compound; space group; system; theory; remark; result
monoclinic arsenic triselenide; -; Ru interstitial defect; DD-RSH-CAM; "a lower state may be missing; this method missed its lab check on levels"; "zero-phonon transition energy for electron capture by the q = +2 defect 1.21 eV; Franck-Condon shift dFC for capture of an electron by a center of charge +2 0.23 eV; average phonon energy for electron capture in charge state +2 12 meV; lower limit of the Huang-Rhys parameter for electron capture at q = +2 19.0; classical energy barrier to non-radiative electron capture by the defect in charge state +2 1.04 eV; luminescence band maximum for radiative capture of an electron by the defect with charge +2 0.98 eV"
missing oxygen atom in a low-density amorphous InGaZnO4 network of 5.24 g/cm³; -; averaged over sites; DFT (r2SCAN); "a learned potential made the glass; not checked against measurements; the RPA puts such levels lower in energy"; "Ec − ε(0/2+) -0.01 eV; (+2/0) charge transition level below the conduction band minimum, after any downhill hop in each charge state -0.12 eV; thermodynamic +2/0 transition level measured down from the CBM, both charges on a single site 0.03 eV"
Sr-doped polar orthorhombic ZrO2 (Pca2₁) with Sr on 3.12% of cation sites and charge-compensating vacancies on 1.56% of O sites; -; fully relaxed, one Zr31SrO63 special quasirandom structure (SQS), single-domain, x_1 along the long axis and x_3 along P, with P referenced to fluorite; DFT (r2SCAN); not checked against measurements; "d33 piezoelectric coefficient -1.7 pm/V; d31 piezoelectric coefficient -3.3 pm/V; d32 piezoelectric coefficient -3.7 pm/V; d15 piezoelectric coefficient -4.0 pm/V; d24 piezoelectric coefficient 7.9 pm/V; thin-film piezoelectric coefficient d33,f along c, substrate-clamped -3.86 pm/V"
amorphous In-Ga-Zn oxide (In:Ga:Zn = 10:1:1); -; "O atom (bonded to 3 In; to 4 In without the defect; 2.63 Å from the defect) at interstitial H (charge -1; as a hydroxyl; nearest metals In at 2.6 Å, Zn at 2.6 Å, In at 2.7 Å, In at 2.8 Å and Zn at 2.9 Å)"; LAK on r2SCAN geometries; "such values missed their lab check; a learned potential made the glass; it may ionize in a larger cell; metals trap two of the electrons, and in HSE06 such forms are almost never as stable as charge +1"; ¹⁷O QCC (C_Q) 4.60 MHz
a-InGaO (In:Ga = 1:1); -; O atom (bonded to 1 In and 2 Ga at 1.81 to 2.12 Å), pristine structure from quench run 3; LAK on r2SCAN geometries; "such values missed their lab check; a learned potential made the glass"; ¹⁷O QCC (C_Q) 4.42 MHz
dissociative electron attachment to gas-phase ScBr2(NH2) yielding Br⁻ and ScBr(NH2); -; -; B2GP-PLYP-D3(BJ)//ωB97X-D3(BJ); not checked against measurements; 0 K thermochemical threshold energy 1.52 eV
hydroxylated monoclinic ZrO2(-111), with 4.5 bridging OH per nm²; -; "reaction O-[C5H13O2Si]* + Hf(NMe2)4 → O-Hf(NMe2)3* + [C5H13O2Si]NMe2* (Hf(NMe2)4 = tetrakis(dimethylamido)hafnium) at a full inhibitor layer of trimethoxy(propyl)silane (bound by Si(nPr)(OMe)3 + H* → SiC5H13O2* + CH4O; 2.3 per nm²), less one molecule per cell,, 1.33 nm² cell"; HSE06-D3(BJ)//r2SCAN+rVV10; "not checked against measurements; from a constrained structure, not a true saddle; the true top may be higher"; "energy of the transition state with respect to the separated reactants 0.37 eV; transition-state energy relative to the adsorbed state 2.81 eV"
free pair of neutral scandium and nickel atoms; -; lowest state found, E(AB) − E(A) − E(B); scalar-relativistic MP2; "not checked against measurements; far from CCSD(T), as second order isn't enough"; "energy relative to the separated atoms at R = 1.2 Å 16.40 eV; energy relative to the separated atoms at R = 1.3 Å 6.709 eV; energy relative to the separated atoms at R = 1.4 Å 0.962 eV; energy relative to the separated atoms at R = 1.5 Å -2.267 eV; energy relative to the separated atoms at R = 1.6 Å -4.001 eV; energy relative to the separated atoms at R = 1.8 Å -5.584 eV"
P segregated to the coincidence interface between Ru(0001) and Ta-terminated TaN(0001) in the WC structure; -; one solute atom per 1.01 nm², with TaN strained 2.2% and 2.2% to fit a 16:13 surface-cell match at 13.9° rotation; DFT (r2SCAN); "this method missed its lab check; an idealized interface, with no sites tried inside the TaN; the host has moments that may be an artifact; the conductor would break within itself first"; "solute-induced change in the work of separation per solute atom in the Rice-Wang model, solute on the TaN side after fracture (negative = embrittling) -1.66 eV; areal change in work of separation caused by the solute (negative if embrittling), solute on the TaN fracture surface -0.26 J m⁻²"
gas-phase dissociative electron attachment e⁻ + Se(NH2)(OiPr) → Se(NH2) + OiPr⁻; -; -; CCSD(T)//ωB97X-D3(BJ); not checked against measurements; 0 K thermochemical threshold energy 0.58 eV
Cu2O(100) with a bridging OH density of 5.6 nm⁻², as a model of the native oxide on Cu; -; "reaction C6H11O* + H2 → C6H12O + H* at a full inhibitor layer of 3-hexyne (bound by hexyne + H* → C6H11*; 2.8 per nm²), 1.43 nm² surface unit cell, gas-phase pressure of 10 Pa"; transition-state theory on rev-vdW-DF2//r2SCAN+rVV10; "r2SCAN+rVV10 missed its lab check on layers' densities and losses; an unconfirmed saddle; with estimated vibrations"; "log10 of the site-normalised net rate (s⁻¹) at 150 °C, parallel reactions not considered -7.9; log10 of the site-normalised net rate (s⁻¹) at 250 °C, parallel reactions not considered -5.6; log10 of the site-normalised net rate (s⁻¹) at 350 °C, parallel reactions not considered -4.2; log10 of the site-normalised net rate (s⁻¹) at 450 °C, parallel reactions not considered -3.2"
dissociative electron attachment to gas-phase CF2CFCF2 yielding F⁻ and CF2CFCF; -; parent molecule: pentafluoroallyl radical; PBE0-D3(BJ)//ωB97X-D3(BJ); not checked against measurements; 0 K thermochemical threshold energy 1.36 eV
am-Ga2O3; -; "Ga atom (bonded to 5 O; 2.60 Å from the defect) at interstitial H (charge +1; as a hydroxyl; nearest metals Ga at 2.4 Å, Ga at 2.6 Å, Ga at 2.6 Å, Ga at 3.1 Å and Ga at 3.4 Å)"; HSE06 on r2SCAN geometries; "such values missed their lab check; a learned potential made the glass; includes a lasting rearrangement of the glass"; ⁷¹Ga quadrupole coupling C_Q (eQV_zz/h) -21.8 MHz
gas-phase reaction Pt(allyl)2 → Pt(allyl) + allyl; -; -; PBE0-D3(BJ); not checked against measurements; "enthalpy of bond dissociation at 298 K 389.1 kJ/mol; entropy of reaction, ΔS_rxn (T = 298 K, P = 1 bar) 218 J/(mol K)"
fluorinated α-Al2O3(0001), with 10.2 F per nm²; -; reaction AlCl2* + F* → Al vacancy + AlFCl2(g) at a top Al atom (originally bonded to 3 F and 3 O), in a rebuilt form of the surface, 1.37 nm² cell; rev-vdW-DF2//r2SCAN+rVV10; "not checked against measurements; a state may be metastable; the starting site has a lower form; the surface has many rebuilt forms, and lower ones may exist"; E_des of the etch product 4.12 eV
titanium nitride (TiN); No. 225; [011] step on the (100) surface, no reconstruction, monolayer-high; LDA on rescaled PBEsol geometries; "not checked against measurements; not resolved from the numerical error"; A in the step energy per length β(w) = β0 + A/w² (w = terrace width) 939 meV Å
gaseous WF6(NCMe); -; NCMe: acetonitrile; PBE0-D3(BJ); -; "magnitude of the dipole moment 3.56 D; E(HOMO) -9.53 eV; calculated ΔE_HOMO-LUMO 5.08 eV; zero-point vibrational correction 158.7 kJ/mol; absolute entropy at 298 K (standard state) 500 J/(mol K); calculated harmonic wavenumber of the strongest IR absorption band 712 cm^-1"
interstitial O in amorphous In-Zn-O with an In/Zn atomic ratio of 1/2; -; charge state -1, O–Zn bond lengths 1.89, 1.98 and 2.11 Å; DFT (r2SCAN); a learned potential made the glass; AIM charge q(O) of that atom -0.95 e
Os on Mo's site in free-standing monolayer 2H-MoSe2; -; -; hybrid DFT (HSE06); such values missed their lab check; "ε(0/1+) − Ev 0.80 eV; Ec − ε(0/1+) 1.18 eV; CTL (+1/0) w.r.t. vacuum -4.93 eV; ε(1-/0) − Ev 1.86 eV; Ec − ε(1-/0) 0.12 eV; CTL (0/-1) w.r.t. vacuum -3.87 eV"
am-SiO2 with a surface OH concentration of 4.1 per nm²; -; "F atom (bonded to B; one of 2 alike) of intact adsorbed BF3, adsorbed at an areal density of 0.69/nm²"; PBEsol ΔSCF on r2SCAN+rVV10 geometries; "not checked against measurements; one small patch, and a learned potential made the glass; the surface is metastable, as it has a lower form; at best metastable, as a reacted form is lower"; ΔEB(F 1s) relative to B-bonded F in BF3 gas -2.58 eV
gaseous SiMe3(OH)⁺; -; doublet, cation of: hydroxytrimethylsilane; ωB97X-D3(BJ); -; ZPVE 3.341 eV
adsorbate-free amorphous HfO2; -; "reaction [C2H6N]* + HfCl4 → Cl* + [C2H6N]HfCl3* at a full inhibitor layer of (dimethylamino)trimethylsilane (bound by SiMe3(NMe2) → SiC3H9* + C2H6N*; 0.8 per nm²), A = 1.19 nm² per cell"; HSE06-D3(BJ)//r2SCAN+rVV10; "not checked against measurements; one patch of a glass that a learned potential made; other bonds change too"; ΔE_rxn (separated reactants → separated products) -0.28 eV
an isolated pair of neutral Rh and In atoms; -; lowest electronic state found, head-on collision, by centre-of-mass energy; scalar-relativistic LDA; not checked against measurements; "apsis of the collision at 1000 eV 0.703 Å; apsis of the collision at 3000 eV 0.507 Å"
breakdown of NH2NH already adsorbed on iridium (111) into NH2* and NH*; -; -; rev-vdW-DF2; not checked against measurements; surface reaction energy ΔE, each adsorbate in its own cell -1.06 eV